Computed values

crystal  method  remark  result
Fd-3m Si(100) on I41/a SrMoO4(001)  r2SCAN+rVV10  -  work per unit area to separate the interface into two free surfaces 0.89 J/m2; minimum atom–atom distance between film and substrate 1.76 Å; interface dipole potential 1.68 eV
Pm-3m VRh3(111)/P-3m1 SnS2(0001)  r2SCAN+rVV10  this method failed a lab check: work of separation  work per unit area to separate the interface into two free surfaces 2.58 J/m2